Simulation summary

* monoclinic (P21/c) ZrO2 with La on 12.5% of the cation sites and compensating vacancies on 3.12% of the O sites, with the dopants filling adjacent cation planes in turn, normal to the polar phase's a axis, stress-free, Zr28La4O62 cell: r2SCAN meta-GGA mean static permittivity (at fixed strain) 22.1, lowest principal static permittivity (at fixed strain) 18.3, middle principal static permittivity (at fixed strain) 23.0, highest principal static permittivity (at fixed strain) 24.9